Sr2AlNbO6 (P4/mmm), +1.5% uniaxial strain along [100], other dimensions held / PBE / harmonic mean of the directional hole effective masses 1.259 m0 / strain energy per atom 2.843 meV/atom / applied uniaxial stress (σ > 0 for tension) 4.697 GPa
ScIn₃O₆ (P3̄m1, trigonal) / PBE / volume per atom 13.6 A^3/atom
Ag₂InScO₄ (P3̄m1, trigonal) / MACE-MPA-0 (machine-learned potential) / minimum optical phonon frequency ω_min at the Γ point (imaginary modes negative) 34.00 1/cm
CdMnTe₂ (Cm, monoclinic) / PBEsol / volume per atom 31.7 A^3/atom
ordered PbS₀.₂₅Se₀.₇₅ (P4/mmm, tetragonal), uniaxial strain ε = -3% along [001] / r2SCAN (remark: doubtful) / strain energy per atom 12.09 meV/atom
FeSi-type RuSi (P213), +1.2% biaxial strain in the (001) plane / SevenNet-0 (machine-learned potential) / strain energy per atom 1.769 meV/atom / direction-averaged in-plane stress σ_ip (positive for tension) 1.879 GPa
Ge₂BiGaTe₅ (P3m1, trigonal) / LDA (remark: doubtful: it includes the strain energy of another functional's geometry) / E_f -0.11 eV per atom
TaW₃S₄Se₄ (P3m1, trigonal), +2.4% shear deformation between [11̄00] and [112̄0] / PBE+D3(BJ) / mean nearest-neighbour distance 2.467 Å / min. Ta–1NN distance 2.446 Å / longest center-to-vertex distance in the Ta coordination polyhedron 2.466 Å
TlPb₂ (P6/mmm, hexagonal) / vdW-DF-cx (remark: doubtful: differences from other cells or methods may come from unequal k-meshes, smearings or other settings; without LO-TO splitting) / maximum zone-center phonon frequency (no LO-TO splitting) 85 1/cm
Li2Cl3 (R-3c) / LDA / unit-cell parameter a 6.296 Å / lattice constant c 15.14 Å / density 2.304 g/cm^3 / mean nearest-neighbour distance 2.371 Å
NiSc (Pm3̄m, cubic), same cell size and shape as NiTi / PBEsol / average DOS within approximately ±0.2 eV of the Fermi level 0.571 states/eV per atom / ⟨v_F⟩ 6.592 10⁵ m/s / largest local magnetic moment (spin contribution) 0.000 μ_B
TaNb2N3 (Amm2), +4.5% uniaxial strain along [010], other dimensions held / PBE / calculated bandgap energy 0.00 eV
Sr₂TiNbO₆ (P4/mmm, tetragonal) / AM05 / average DOS within approximately ±0.2 eV of the Fermi level 0.207 states/eV per atom
MoNbVSi6 (P2) / rev-vdW-DF2 (remark: doubtful: the k-mesh, or the interpolation on it, may be too coarse) / average DOS within approximately ±0.2 eV of the Fermi level 0.391 states/eV per atom
HfTiCo3GeSi3 (Pm), +2.25% shear strain between [010] and [001] / WC / calculated bandgap energy 0.00 eV
Sc₄Ga₃N₇ (Cm, monoclinic), same cell size and shape as Sc₄In₃N₇ / PBEsol (remark: doubtful) / electron effective mass 0.78 m0
Lu2In3Al3 (Pmm2), on the lattice of Lu2In3Ga3 / PBE (remark: doubtful) / average DOS within approximately ±0.2 eV of the Fermi level 0.380 states/eV per atom
CO2 (P6222), at 12 GPa / LDA (remark: doubtful) / harmonic mean of the directional hole effective masses 1.495 m0
GeO₂ (P6₃22, hexagonal) / PBE (remark: doubtful: it includes the strain energy of another functional's geometry) / E_f -1.55 eV per atom [expt.: GeO2 (phase not stated): formation enthalpy -580 kJ/mol (298 K)]
AsI₃, 2D form, in-plane strain: +2%, biaxial / WC / EA 4.01 eV
Ba2TiSnO6 (Pmm2), +2.4% biaxial strain in the (100) plane / rigid-ion Morse (force field) (remark: doubtful) / strain energy per atom 11.72 meV/atom / direction-averaged in-plane stress σ_ip (positive for tension) 5.583 GPa
Fe3CoPt3Ni5 (Pmm2), +1% biaxial strain in the (001) plane / PBE / magnetization M 1.24 μ_B/atom
RhCu₂Al₆ (C2/m, monoclinic) / PBE / unit-cell parameter a 8.179 Å / b 5.942 Å / lattice constant c 6.598 Å / density 4.355 g/cm^3 / mean nearest-neighbour distance 2.508 Å / ∠(a, c) of the conventional cell 111.2 degrees
MnCuZnAl (P4mm, tetragonal) / PET-OMat-S (machine-learned potential) / elastic stiffness coefficient c44 93.33 GPa / ν_H 0.291 / isotropic aggregate V_P 5.380 km/s / aggregate shear-wave velocity V_S 2.920 km/s / θ_D from the mean sound velocity 410.6 K
ordered Ge₀.₅Si₀.₅O₂ (P4̄2₁m, tetragonal), -1% (001) biaxial strain / PBEsol / unit-cell parameter a 4.262 Å / lattice constant c 5.614 Å / density 5.364 g/cm^3 / mean nearest-neighbour distance 1.795 Å / min. O–1NN distance 1.780 Å / longest center-to-vertex distance in the O coordination polyhedron 1.881 Å
InTe (P63/mmc) / rev-vdW-DF2 / elastic stiffness coefficient c33 30.20 GPa / elastic stiffness coefficient c44 7.38 GPa / ν_H 0.267
ordered Sn₀.₃Ge₀.₆Si₀.₁ (R3m, rhombohedral), under biaxial strain of +1% in the (0001) plane, other dimensions fixed / PBEsol / mean nearest-neighbour distance 2.530 Å / min. Si–1NN distance 2.411 Å / longest center-to-vertex distance in the Si coordination polyhedron 2.595 Å
hexagonal YAlO3 (P63/mmc) / vdW-DF-C09 / calculated bandgap energy 3.57 eV
SrCaZr₂O₆ (I4̄2m, tetragonal), uniaxial strain ε = -2% along [001] / HSE06@PBE / calculated bandgap energy 5.80 eV
In₂YAlN₄ (Pm, monoclinic) / HSE06 / calculated bandgap energy 1.61 eV
HfZrTi₂O₈ (Pm, monoclinic), -0.8% (001) biaxial strain / SevenNet-l3i5 (machine-learned potential) / strain energy per atom 0.698 meV/atom / direction-averaged in-plane stress σ_ip (positive for tension) -0.725 GPa
Ru2NiAg (R-3m) / revTPSS (remark: doubtful: it includes the strain energy of another functional's geometry) / E_f 0.37 eV per atom